| Crystal | Symmetry | Functional | Bulk modulus [GPa] |
|---|---|---|---|
| CaCdGeP2 | P63mc | GGA-PBEsol | 54 |